DFT results

Q: What does rev-vdW-DF2 give for PbBaO2 (space group Fdd2)?
A: The magnetic moment per atom is 0.0 μ_B/atom.

Task: estimate the DFT-PBE result for rhombohedral lanthanum nickel manganite.
Answer: calculated density 6.87 g/cc, energy relative to competing phases 3 meV atom⁻¹ and E_coh per atom 6.03 eV/atom

Q: What does DFT-HSE06 give for CaGeN2 (space group R-3m)?
A: The computed smallest valence-to-conduction band separation at the same k-point is 3.08 eV.

Task: estimate the DFT-r2SCAN result for PbBaF4 (space group I4_1/amd).
Answer: magnetic moment per atom 0.0 μ_B/atom

Q: What does DFT-r2SCAN give for BiY2As (space group Fd-3m)?
A: The heat of formation is -1.4 eV/atom.

Q: What does DFT-r2SCAN give for VBeKO4 (space group I-4)?
A: The magnetic moment per atom is 0.0 μ_B/atom.

Q: What does r2SCAN+U give for ordered W0.5Mo0.5O3 (space group P2_1/c)?
A: The atomic volume is 13 Å³ per atom.

Task: estimate the DFT-HSE06 result for KNaFeO5P (space group P2_1/m).
Answer: heat of formation -2.2 eV/atom

Task: estimate the r2SCAN+rVV10 result for HfPaTe4 (space group P2/m).
Answer: heat of formation -1.0 eV/atom

Q: What does DFT-r2SCAN give for Mo3NiB3 (space group Cmcm)?
A: The heat of formation is -0.5 eV/atom.

Q: What does DFT-HSE06 give for ZnNaAs (space group P4/nmm)?
A: The computed smallest valence-to-conduction band separation at the same k-point is 1.15 eV and the calculated density is 4.40 g/cc.

Q: What does r2SCAN+rVV10 give for SnBaK2Te4 (space group I-42m)?
A: The B0 is 20 GPa.